| Compound | Space group | System | Theory | Remark | Result |
|---|---|---|---|---|---|
| ZrSi2O6 | C222, #21 | +2.4% biaxial strain in the (001) plane | DFT-PBEsol | doubtful | harmonic average of the effective mass of holes over crystal directions 1.976 m_0 |
| Cu2H | C2/m, #12 | on the lattice of V2H | DFT-PBE | - | theoretical E_g 0.00 eV |
| WMoS3Te | P3m1 | +2% biaxial strain in the (0001) plane | PBE0@PBE | doubtful: the step to a band edge, which was taken from another method's bands, may not hold here | theoretical E_g 1.32 eV |
| CoTi | Pm-3m, #221 | - | DFT-r2SCAN | - | total magnetic moment per atom 0.43 μB/atom |
| HfZrTi2Se8 | C222, #21 | - | DFT-PBEsol | - | formation enthalpy -1.04 eV per atom |
| RbMnBi | P4/nmm, #129 | - | DFT-PBE | - | theoretical E_g 0.44 eV |
| TiNbCo4 | F-43m, #216 | - | DFT-PBEsol | - | electronic DOS in a window of about ±0.2 eV centered on the Fermi energy 1.484 states/eV per atom; spin polarisation in the vicinity of the Fermi level -2.87 %; largest local magnetic moment (spin contribution) 0.213 μ_B |
| strontium aluminum niobate | P4/mmm, #123 | -1.6% biaxial strain in the (001) plane | DFT (LDA) | - | theoretical lowest direct band-gap energy E_dir 1.145 eV |
| PbZnSSe | Pmm2, #25 | - | rSCAN | doubtful: it includes the strain energy of another functional's geometry | formation enthalpy -0.55 eV per atom |
| CsRbPdHgI6 | P42/mmc, #131 | - | MACE-MPA-0 (machine-learned potential) | - | formation enthalpy -0.91 eV per atom |
| InGa2P3 | Imm2 | -1% biaxial strain in the (001) plane | DFT-PBE | - | theoretical E_g 1.32 eV |
| Cd2In3GaO8 | R-3m, #166 | - | DFT-PBEsol | doubtful | harmonic average of the effective mass of holes over crystal directions 1.516 m_0 |
| TiMoSe4 | P-6m2 | +0.75% uniaxial strain along [0001] | DFT (LDA) | - | electronic DOS in a window of about ±0.2 eV centered on the Fermi energy 0.231 states/eV per atom |
| KScZr2O6 | P4/mmm, #123 | on the lattice of KScTi2O6 | DFT-HSE06 | - | theoretical E_g 3.28 eV |
| LiCo2O4 | P2/m, #10 | - | DFT-PBE | - | mean atomic volume 9.5 A^3/atom |
| KScTi2O6 | Amm2, #38 | on the lattice of KScZr2O6 | DFT-PBE | - | mean nearest-neighbour distance 1.963 Å; mean distance between the titanium site and the 6 closest atoms 2.128 Å |
| YSc4InN6 | C2/m, #12 | +1.6% biaxial strain in the (001) plane | DFT-PBEsol | - | mean atomic volume 12.2 A^3/atom |
| ScInN2 | R-3m | - | DFT-r2SCAN | doubtful: it includes the strain energy of another functional's geometry | formation enthalpy -1.05 eV per atom |
| SnSiGe2 | R3m, #160 | +2.4% biaxial strain in the (0001) plane, other dimensions held | GFN1-xTB (tight binding) | - | E_strained − E_unstrained 12.49 meV atom⁻¹; average in-plane stress (tensile positive) 3.071 GPa |
| GaAlAsSb | P3m1, #156 | - | DFT-PBE | - | lowest ω_opt(Γ) (< 0 if imaginary) 50.99 cm-1 |
| RbLiTaNbO6 | R3m, #160 | - | DFT-PBE | - | average electron effective mass 0.80 m_0 |
| Pb2Si3Ge5 | I-4m2, #119 | - | PET-MAD-S 1.6 (machine-learned potential) | - | c44 38.57 GPa |
| HfZrMo2N4 | P-6m2 | -1% biaxial strain in the (0001) plane | PET-OMat-S (machine-learned potential) | - | mean atomic volume 10.9 A^3/atom |
| SrAl2HfO6 | Imm2, #44 | +3% biaxial strain in the (100) plane | DFT-PBE | - | mean atomic volume 11.1 A^3/atom |